| crystal | space group | case | theory | remark | result |
|---|---|---|---|---|---|
| pyrite-type RuTe2 | - | O_Te | r2SCAN with HSE06 band edges | further charges may be stable | number of unpaired electrons (q = +4) 0.00; number of unpaired electrons (q = +3) 1; number of unpaired electrons (q = +2) 2; number of unpaired electrons (q = 0) 0.00 |
| hexagonal La3CuSiSe7 | P63 | V_La | r2SCAN+rVV10 with HSE06 band edges | further charges may be stable | number of unpaired electrons (q = +1) 0.00; number of unpaired electrons (q = -2) 1; number of unpaired electrons (q = -3) 0.00 |
| monoclinic Al4SiO8 | C2/m | V_Al, 4i Wyckoff site with reduced coordinates (0.46, 0, 0.28) | r2SCAN with HSE06 band edges | - | number of unpaired electrons (q = -2) 1; number of unpaired electrons (q = -3) 0.00 |
| cubic ZnO | F-43m | V_Zn | r2SCAN with HSE06 band edges | - | number of unpaired electrons (q = -1) 1; number of unpaired electrons (q = -2) 0.00 |
| cubic ordered In0.25Al0.75As | P-43m | V_As | r2SCAN with HSE06 band edges | - | number of unpaired electrons (q = +3) 0.00; number of unpaired electrons (q = +1) 0.00; number of unpaired electrons (q = 0) 1; number of unpaired electrons (q = -1) 0.00; number of unpaired electrons (q = -2) 1; number of unpaired electrons (q = -3) 0.00 |
| AgGaS2 | Pna21 | Co on Ga's site | r2SCAN with HSE06 band edges | - | number of unpaired electrons (q = +1) 5; number of unpaired electrons (q = 0) 4; number of unpaired electrons (q = -1) 3 |
| Mg2CdZnS4 | I-42m | Li on Cd's site | r2SCAN with HSE06 band edges | further charges may be stable | number of unpaired electrons (q = 0) 1; number of unpaired electrons (q = -1) 0.00 |
| hexagonal CuAuGa2O4 | P-6m2 | Ga_Cu | r2SCAN with HSE06 band edges | further charges may be stable | number of unpaired electrons (q = +2) 0.00; number of unpaired electrons (q = +1) 1; number of unpaired electrons (q = 0) 0.00 |
| tetragonal Cd4BeS5 | I-4 | Cd_i | r2SCAN with HSE06 band edges | - | number of unpaired electrons (q = +2) 0.00; number of unpaired electrons (q = +1) 1; number of unpaired electrons (q = 0) 0.00 |
| Mg2ZnS3 | Cc | S on Zn's site | r2SCAN with HSE06 band edges | - | number of unpaired electrons (q = +2) 0.00; number of unpaired electrons (q = +1) 1; number of unpaired electrons (q = 0) 0.00; number of unpaired electrons (q = -1) 1; number of unpaired electrons (q = -2) 0.00 |
| orthorhombic LiVO2(TeO3) | P212121 | v_V | r2SCAN with HSE06 band edges | - | number of unpaired electrons (q = +1) 0.00; number of unpaired electrons (q = 0) 1; number of unpaired electrons (q = -1) 2; number of unpaired electrons (q = -3) 0.00; number of unpaired electrons (q = -5) 0.00 |
| orthorhombic GeO | Pca21 | Li_i | r2SCAN+rVV10 with HSE06 band edges | further charges may be stable | number of unpaired electrons (q = +1) 0.00; number of unpaired electrons (q = 0) 1 |